Simulation summary

With r²SCAN+rVV10, we obtain for the band of the antisymmetric C-H stretch of CH2 bonded to C and N (one mode per cell) at the reacting site after the step O-H* + SiMe3(NEt2) → O-SiMe2(NEt2)* + CH4 on hydroxylated (101) face of α-cristobalite SiO2 with 4.9 OH nm⁻² present as single silanols (lateral cell size 1.6 nm²) (remark: not checked against measurements; the product may have lower forms) an infrared intensity per cell for polarization perpendicular to the surface of 0.0 km/mol.

With PBEsol, we obtain for the band of the symmetric Mo-O stretch of O bonded to Ga and Mo (mixed with the Ga-O stretch of O bonded to Ga and Mo; one mode per cell) at the reacting site after the step O-H* + O-MoO2Cl* → (O)2MoO2* + HCl (earlier: MoO2Cl2 binds at O-H and loses Cl as HCl) on amorphous InGaZnO4 with 6.9 OH per nm² (1.2 nm² cell) (remark: not checked against measurements; one small patch, and a learned potential made the glass; the product may have lower forms; rough, from few k-points) an IR band intensity per simulation cell (sum over both field directions parallel to the surface) of 930 km/mol.

With PBEsol, we obtain for the band of the antisymmetric Si-N stretch of NH bonded to two Si (mixed with the Si-O stretch of OH bonded to Si; one mode per cell) at the reacting site before the step O-H* + HfCl4 → O-HfCl3* + HCl on β-Si3N4(0001) surface terminated with 6.0 OH and 6.0 NH per nm² (lateral cell size 1.5 nm²) (remark: not checked against measurements; rough, from few k-points) an IR band intensity per simulation cell (sum over both field directions parallel to the surface) of 410 km/mol.

With r²SCAN+rVV10, we obtain for the band of the Ru-C stretch of C bonded to O and Ru (one mode per cell) at the reacting site before the step W(CO)5* → W(CO)4* + CO* (earlier: W(CO)6 dissociates at its bond to CO) on clean Ru(0001) (lateral cell size 1.0 nm²) (remark: not checked against measurements) an infrared intensity per cell for polarization perpendicular to the surface of 0.3 km/mol.